orthorhombic TiNbRu<sub>2</sub> in Pmma, under biaxial strain of +2% in the (001) plane by PBE+D2 => electronic density of states near the Fermi level (within about 0.2 eV) 0.752 states/eV per atom
Ba-122 (BaFe<sub>2</sub>As<sub>2</sub>), under biaxial strain of -1% in the (001) plane by DFT-PBE (remark: doubtful) => electronic density of states near the Fermi level (within about 0.2 eV) 0.696 states/eV per atom, E<sub>strained</sub> − E<sub>unstrained</sub> 1.599 meV per atom, mean biaxial stress (tension positive) -1.209 GPa
monoclinic HfZrSe<sub>2</sub>Te<sub>2</sub> in P2/m by DFT (LDA) => electronic density of states near the Fermi level (within about 0.2 eV) 0.153 states/eV per atom
MoP in P63/mmc by r²SCAN+rVV10 => electronic density of states near the Fermi level (within about 0.2 eV) 0.405 states/eV per atom, average v<sub>F</sub> 6.289 10⁵ m/s